DFT results

Calculations on a C atom (bonded to H, 2 C and Hf; one of 8 alike) of intact adsorbed Hf(MeCp)2Me(OMe) on SiO2 (amorphous, dried, strained and exposed Si, free OH: 1.4/nm²) (coverage 0.69 per nm²) with PBEsol ΔSCF on r²SCAN+rVV10 geometries (remark: not checked against measurements; one small patch, and a learned potential made the glass; the surface is metastable, as it has a lower form) yield a core-level C 1s binding-energy shift (relative to C bonded to H, 2 C and Hf in gaseous Hf(MeCp)2Me(OMe), 1.41, 1.42 and 2.53 Å from its heavy neighbours) of -0.10 eV.
Calculations on CHCNH(ads) → CNH(ads) + CH(ads) on Rh(111) with optB88-vdW//rev-vdW-DF2 (remark: not checked against measurements) yield a ΔE of reaction with adsorbates at infinite separation of -0.51 eV.
With r²SCAN+rVV10, we obtain for atomic H adsorbed on fluorinated monoclinic ZrO2(001), with 7.5 bridging F per nm² (coverage 0.93 per nm²) (remark: not checked against measurements) a ΔE_ads (negative means binding) of -1.14 eV and an adsorption energy E_ads, with ½ E(H2) as the adsorbate reference of 1.19 eV.
Calculations on arsenic incorporated on the carbon sublattice in 4H-silicon carbide in P63mc, No. 186 (4H polytype, hexagonal (h) C site, charge +1, no free-carrier scattering, 1e20 defects/cm³, averaged over directions) with r²SCAN + T-matrix and Boltzmann transport (remark: this method missed its lab check on dopants that give free carriers; the defect's scattering is probably a little low) yield a phonon thermal conductivity degradation (T = 300 K) of 57 % and an increase in inverse thermal conductivity at 300 K of 3.0 m K/kW.
Calculations on the gas-phase ion-pair formation e⁻ + MoO2Cl(NEtMe) → MoO2Cl⁻ + NEtMe⁺ (rearranged) + e⁻ with r²SCAN-D4//ωB97X-D3(BJ) (remark: not checked against measurements; a ground state's spin is unsure) yield a thermochemical threshold at 0 K of 6.66 eV.
Calculations on a Zn atom (bonded to 4 O; to 5 O without the defect; 1.99 Å from the defect) at an O vacancy (charge 0; the missing O was bonded to 1 In and 3 Zn; nearest metals In at 1.7 Å, Zn at 2.0 Å, Zn at 2.3 Å, Zn at 2.5 Å and Zn at 3.4 Å) in In-Ga-Zn oxide (amorphous, 3:1:2 metal atomic ratio) with r2SCAN meta-GGA (remark: not checked against measurements; a learned potential made the glass; it may ionize in a larger cell; with the core hole its sign may differ) yield an initial-state Zn 1s binding energy relative to the average for zinc in the defect-free film of 0.39 eV and an initial-state zinc 1s core-electron binding energy minus that of the same atom without the defect of 0.56 eV.
Calculations on the gas-phase ion-pair formation e⁻ + In(iPr)3 → In(iPr)2⁺ + iPr⁻ + e⁻ with B2GP-PLYP-D3(BJ)//ωB97X-D3(BJ) (remark: not checked against measurements) yield a thermochemical threshold at 0 K of 8.04 eV.
Calculations on the reaction AlMe3 → C3H8Al* + H* (by C-H scission, on the surface's metal atoms; AlMe3 = trimethylaluminium) on clean TiN(100) (1.16 nm² cell) with RPBE//r²SCAN+rVV10 (remark: not checked against measurements) yield a final-state energy with products adsorbed, relative to reactants at infinite separation of 0.89 eV.
With TASK, we obtain for near-interface oxygen vacancy in a-Hf0.5Zr0.5O2/a-SiO2 (2.7 Å into the amorphous Hf0.5Zr0.5O2 from interface 1, at a site bonded to 2 Hf + 1 Zr) (remark: one site in one model; a metastable level in HSE06; the glass itself may hold the carrier; includes a wider rearrangement of the stack; not converged with the cell's size; a lower structure may be missing; the same calculation in HSE06 missed its lab check) an E(+2/+1) − EV, with EV of amorphous Hf0.5Zr0.5O2 of 4.44 eV.
With binary-encounter-Bethe (BEB) theory on Hartree-Fock orbitals with an ωB97M-V threshold, we obtain for gaseous InHMeCl (name: chlorohydrido(methyl)indium) (remark: not checked against measurements) an electron-impact TICS at 12 eV of 0.292 Å², an electron-impact TICS at 15 eV of 1.60 Å², an electron-impact TICS at 20 eV of 4.15 Å², an electron-impact TICS at 30 eV of 7.32 Å², an electron-impact TICS at 50 eV of 9.98 Å² and an electron-impact TICS at 70 eV of 10.5 Å².
Calculations on an In atom (neighbours O at 2.04, 2.07, 2.13 and 2.53 Å; H at 1.84 Å; nearest metal In at 3.22 Å; 1.84 Å from the defect) at an O vacancy holding one H (charge +1; as H on metal; the missing O was bonded to 3 In and 1 Zn; nearest metals In at 2.1 Å, In at 2.2 Å, Zn at 2.4 Å, In at 2.8 Å and In at 3.4 Å) in In-Ga-Zn oxide (amorphous, 10:1:1 metal atomic ratio) with r²SCAN ΔSCF (remark: not checked against measurements; a learned potential made the glass; without the cell's charged background, about 0.2 eV higher per unit of positive charge) yield an In 3d core-level binding energy shift relative to the In average in the defect-free film of 0.13 eV.
With HSE06 hybrid DFT, we obtain for phosphorus incorporated on the nitrogen sublattice in disilicon dinitride oxide in Cmc21, No. 36 (with the pure elements as reservoirs) (remark: not checked against measurements) a formation energy with the Fermi level at midgap of 4.09 eV, a favored charge state for the Fermi level at the gap center of 0.00 e, a formation energy in the +1 charge state with the Fermi level at the valence band maximum of 3.29 eV, a formation energy in the 0 charge state with the Fermi level at the valence band maximum of 4.09 eV and a formation energy in the -2 charge state with the Fermi level at the valence band maximum of 15.53 eV.
With transition-state theory on r²SCAN+rVV10 (no better than guessing on published processes), we obtain for the initial uptake of Si2H6 with no inhibitor on Si(100)-(2×1):Cl with one Cl per dimer atom versus amorphous SiO2 with 4.1 OH nm⁻² (precursor at 10 Pa) (remark: this method missed its lab check on sticking probabilities; first steps on ideal surfaces, not a film's selectivity; one patch of a glass that a learned potential made; the limits are for a further step that takes 1 s or no time; the slab has a lower form; this approach missed its lab check on selectivity; uptake on Cl-terminated Si is rough) a lower bound on log10 of the uptake rate on chlorine-terminated silicon relative to SiO2 at 400 °C of -8.3, a lower bound on log10 of the uptake rate on chlorine-terminated silicon relative to SiO2 at 500 °C of -7.1, a lower bound on log10 of the uptake rate on chlorine-terminated silicon relative to SiO2 at 600 °C of -6.1, a log10 uptake rate ratio (Cl-terminated Si/SiO2, 400 °C, upper bound) of -2.3, a log10 uptake rate ratio (Cl-terminated Si/SiO2, 500 °C, upper bound) of -1.9 and a log10 uptake rate ratio (Cl-terminated Si/SiO2, 600 °C, upper bound) of -1.5.
Calculations on SiH3SiH2 adsorbed on the Ir(111) surface with 1.9 preadsorbed acetylacetonate ligands per nm² (1.61 nm² cell, acac: acetylacetonate) with RPBE//rev-vdW-DF2 (remark: the same calculation in rev-vdW-DF2 missed its lab check on clean surfaces; an adsorbed state may be short-lived; only a state on top of the layer, and a chemisorbed one may have been missed) yield a formation energy with SiH4(g) and H2(g) as reference states of 1.89 eV.
With PW6B95-D3(BJ)//ωB97X-D3(BJ), we obtain for the product complex of the gas-phase ligand exchange Pt(MeCp)(CH3)3 + AlI3 → Pt(MeCp)(CH3)2I + Al(CH3)I2 (singlet) (remark: not checked against measurements; a run didn't converge) an enthalpy change from the free reactants at 298 K of -94.5 kJ mol⁻¹.
Calculations on the reaction SiF* → F* + Si* on Si/Ti-terminated Ti5Si3(0001) with harmonic transition-state theory on RPBE//rev-vdW-DF2 (remark: its magnetic state may differ from rev-vdW-DF2's; the program warned about an electronic state) yield a log10 of the rate constant of the forward reaction in s⁻¹ at 200 °C of 9.6, a log10 of the rate constant of the forward reaction in s⁻¹ at 300 °C of 10.1, a log10 of the rate constant of the forward reaction in s⁻¹ at 400 °C of 10.5 and a log10(k_rev/s⁻¹) at 300 °C, per site at unit coverages of 2.7.
Calculations on I substituting for S in free-standing monolayer 2H-WS2 with r²SCAN+rVV10 (remark: not checked against measurements) yield a ΔHf for q = 0 with solid I and α-S as reservoirs of 2.90 eV.
Calculations on calcium-doped TiO2 anatase (1 Ca in place of titanium and 1 vacant oxygen site in 12 formula units) (lowest arrangement found, stress-free, space group Cm) with DFT-LDA (remark: not checked against measurements) yield a calculated E_gap of 2.66 eV.
Calculations on a parallel bilayer of HfS2 in AbC AbC stacking (sites lettered from the bottom, anions in capitals) with r²SCAN+rVV10 (remark: not checked against measurements) yield a valence-band maximum (VBM) at Γ vs. vacuum above the slab of -6.703 eV, a contribution of layer 1 from the bottom to the valence band maximum of 50 %, a contribution of layer 2 from the bottom to the valence band maximum of 50 %, a conduction band edge at M with respect to the vacuum level above the slab of -5.152 eV, a fraction of the CBM probability density in layer 1 from the bottom of 50 % and a fraction of the CBM probability density in layer 2 from the bottom of 50 %.
Calculations on the polar dissociation of an isolated Mo(SiH3)F5 molecule by electron impact to isomerized Mo(SiH3)F4⁺ and F⁻ with ωB97M-V//ωB97X-D3(BJ) (remark: not checked against measurements) yield a thermochemical threshold at 0 K of 7.50 eV.
With HSE06-D3(BJ)//r²SCAN+rVV10, we obtain for the reaction N-H* + Ru(EtCp)2 → N-Ru(EtCp)* + EtCpH (Ru(EtCp)2 = bis(ethylcyclopentadienyl)ruthenium) at a full inhibitor layer of butylamine (bound by BuNH2 → C4H11N*; 1.7 per nm²), less one molecule per cell, on a-Si3N4 with 4.3 NH2/nm² and 4.3 NH/nm² (1.16 nm² cell) (remark: not checked against measurements; its edge-sharing tetrahedra may be unusually reactive; one patch of a glass that a learned potential made; the separated products may be too high; the slab has a lower form) a reaction energy to the fully separated products, referenced to the separated reactants of 1.49 eV.
Calculations on the initial uptake of MoCl5 after the inhibitor dichlorodimethylsilane (100 Pa; a full layer wherever it stays) on bare (100) face of TiN vs. amorphous SiO2 with 4.1 OH per nm² (precursor at 10 Pa) with transition-state theory on r²SCAN+rVV10 (no better than guessing on published processes) (remark: this method missed its lab check on sticking probabilities; first steps on ideal surfaces, not a film's selectivity; one patch of a glass that a learned potential made; the slab has a lower form; this approach missed its lab check on selectivity; uptake on SiO2 may be too low; uptake on TiN(100) may be too high) yield a log10 of the uptake rate ratio, TiN(100) versus SiO2, 250 °C of 1.0 and a log10 of the uptake rate ratio, TiN(100) versus SiO2, 400 °C of 1.8.
Calculations on a gold interstitial in alpha-alumina in R-3c, No. 167 (in the growth that favours it most, with chemical potentials relative to the elements of 0 eV for Au) with r²SCAN with HSE06 band edges (remark: a lower state may be missing; the guest may have taken a host atom's site; not checked against measurements) yield a formation energy in the +2 charge state with the Fermi level at the valence band maximum of 4.08 eV, a formation energy in the +1 charge state with the Fermi level at the valence band maximum of 7.19 eV and a formation energy with the Fermi level at midgap of 11.24 eV.
Calculations on the gas-phase reaction Hf(NEtMe)4 → Hf(NHMe)(NEtMe)3 + C2H4 with ωB97M(2)//PBE0-D3(BJ) (remark: not checked against measurements) yield a one-step enthalpic barrier at 298 K of 273.9 kJ mol⁻¹.
With r2SCAN meta-GGA, we obtain for the lanthanum nickel silicide LaNi2Si in R-3m, No. 166 (remark: not checked against measurements) a PDOS_La-s(EF)/ΣPDOS(EF) of 3 %, a La p contribution to the projected density of states at the Fermi level of 1 %, a La d-orbital share of the PDOS at EF of 30 %, a lanthanum f character at the Fermi level (normalized to the summed PDOS) of 3 %, a PDOS_Ni-s(EF)/ΣPDOS(EF) of 3 % and a Ni p contribution to the projected density of states at the Fermi level of 4 %.
Calculations on Sc-doped wurtzite GaN with Sc on 16.7% of cation sites ((0001) film at -2% biaxial strain, one quasi-random Ga40Sc8N48 cell) with r²SCAN+rVV10 yield an average Born dynamical charge of Ga transverse to the c axis of 2.64 e, an average cc component of the Born effective charge tensor of Ga of 2.78 e, an average Born dynamical charge of Sc transverse to the c axis of 3.05 e, an average cc component of the Born effective charge tensor of Sc of 3.20 e, an average Born dynamical charge of N transverse to the c axis of -2.71 e and an average cc component of the Born effective charge tensor of N of -2.85 e.
Calculations on the gas-phase reaction MoF6 + CH3OH → Mo(CH3O)F5 + HF with PW6B95-D3(BJ)//ωB97X-D3(BJ) (remark: the same calculation in ωB97M-V missed its lab check on activation energies) yield an enthalpy of the singlet transition state relative to the separated reactants at 298 K of 37.8 kJ mol⁻¹.
Calculations on a vacancy of oxygen at the 180-degree domain wall on (010) in polar orthorhombic (Pca21) HfO2 (with the tetragonal pattern reversed and the polar layers in register, which is locally Pbca, charge +2, defect at (0.25, 0.25, 0.25) of the non-polar parent's cell, 4-fold O site, one defect per 53 Å² of wall, wall moving with oxygen crossing the cation plane) with r²SCAN+rVV10 (remark: not checked against measurements; uncorrected for its images' field, which can attract the wall) yield an activation energy of the single wall step that crosses the defect, taken in the easier direction of 1.305 eV, an activation energy for the domain wall to step through the defect (harder direction) of 1.331 eV, an overall barrier to wall passage through the defect, lower-barrier direction of 1.396 eV and a highest overall energy barrier for domain-wall motion past the defect in the harder direction of 1.396 eV.
With PBE0-D3(BJ)/SMD//B3LYP-D4 with no outer waters, we obtain for the aqueous conversion of [MoF4(H2O)2] (octahedral, triplet) to [MoF4(H2O)3] (capped octahedral, triplet) (balanced by liquid water) (remark: not checked against measurements; a structure keeps a stray imaginary mode) a standard free energy change ΔG° at 25 °C of 25.8 kJ mol⁻¹.
With PBEsol on HSE06 geometries, we obtain for interstitial H (charge -1; 3.3 Å into the amorphous SiO2 from the interface; nearest its centre are H at 0.0 Å, H at 0.7 Å and O at 2.5 Å) in a stack of SiO2/Si0.75Ge0.25(001) strained to Si (remark: atoms' shifts narrowly missed their lab check; one small model of the interface; the alloy is an ordered stand-in; a bond of the stack has broken) an initial-state shift in the 1s binding energy of one oxygen atom caused by the defect centered 2.5 Å away of -0.19 eV, a defect-induced O 1s core-level binding energy shift (initial-state approximation, single atom at 2.6 Å from the defect centre, lower-valued of 2 groups there) of -0.20 eV, a mean initial-state O 1s core-level shift (CLS) in binding energy due to the defect for 2 atoms at 2.6 Å from its centre (higher in value of 2 inequivalent sets there) of -0.08 eV, a defect-induced O 1s core-level binding energy shift (initial-state approximation, single atom at 2.8 Å from the defect centre, lower-valued of 2 groups there) of -0.40 eV, a defect-induced initial-state O 1s binding-energy shift for one atom 2.8 Å from the defect center (higher-valued of 2 site types at that distance) of -0.21 eV and an initial-state shift in the 2p binding energy of one silicon atom caused by the defect centered 2.9 Å away of -0.12 eV.
With r²SCAN+rVV10, we obtain for Gd-doped rocksalt Al0.75Sc0.25N with 8.33% of the cation sites substituted (stress-free, one quasi-random Al32Sc12Gd4N48 cell) a unit-cell volume per cation site of 19.52 Å³.
With r2SCAN meta-GGA, we obtain for interstitial F at the (211) twin boundary in C11b MoSi2 (one solute atom per 0.85 nm²) (remark: not checked against measurements) a Rice-Wang change in cleavage work per impurity atom (negative when embrittling), impurity left in place on cleavage of -3.64 eV, a ΔW_sep per unit area, no solute redistribution after cleavage of -0.68 J/m2 and a bulk-to-free-surface segregation energy of an interstitial solute in MoSi2, solute left as cleaved (negative ⇒ segregation favoured) of -6.71 eV.